We ran r2SCAN+U on RaNiCm2O5 (space group Immm, orthorhombic) and found that its mean electron effective mass is 1.00 m_e.
When SrMg3TiN4 (space group Cm) is calculated with r²SCAN, the mean electron effective mass is 1.70 m_e.
When Ag2V2O7 (space group Fdd2, orthorhombic) is calculated with r²SCAN, the mean electron effective mass is 11.00 m_e.
When Chevrel-phase BaMo6S8 is calculated with HSE06, the mean electron effective mass is 0.88 m_e.
We ran r2SCAN+rVV10 on Na2LaTmTe4 (space group P2/m, monoclinic) and found that its mean electron effective mass is 0.52 m_e.
We ran r²SCAN on Cu2SiS3 (space group Fdd2, orthorhombic) and found that its mean electron effective mass is 0.33 m_e.
When C18H18N4O10S2 (space group P-1, triclinic) is calculated with r2SCAN+rVV10, the mean electron effective mass is 3.60 m_e.
When Pb4GaSb3O13 (space group R3m, rhombohedral) is calculated with r²SCAN, the mean electron effective mass is 0.29 m_e.
We ran r2SCAN+U+rVV10 on CsCdVCl6 (space group C2, monoclinic) and found that its mean electron effective mass is 21.00 m_e.
We ran r2SCAN+U on Ca3V2Si3O12 (space group P-1, triclinic) and found that its mean electron effective mass is 15.00 m_e.
When C34H26F2N10O4Pd (space group P-1, triclinic) is calculated with r2SCAN+rVV10, the mean electron effective mass is 10.00 m_e.
When BiRuSe (space group P21/c) is calculated with r²SCAN, the mean electron effective mass is 0.49 m_e.
When rock-salt ScN is calculated with r²SCAN, the mean electron effective mass is 0.25 m_e.
When CsC2O2 (space group C2/m, monoclinic) is calculated with r²SCAN, the mean electron effective mass is 7.40 m_e.
When Cs2RbGdF6 (space group Fm-3m) is calculated with r²SCAN, the mean electron effective mass is 0.52 m_e.
We ran r²SCAN on Zr2Pd2GaBi (space group I-42d) and found that its mean electron effective mass is 0.64 m_e.